Computed values

Formula	System	Theory	Remark	d33,f (clamped film, out-of-plane) [pm/V]
Ca and Si co-doped wurtzite AlN (16.7% and 16.7% of cation sites, respectively)	(0001) film at +2% biaxial strain, one quasi-random Al32Ca8Si8N48 cell, single domain	DFT (LDA)	the same calculation in r2SCAN+rVV10 missed its lab check	6.78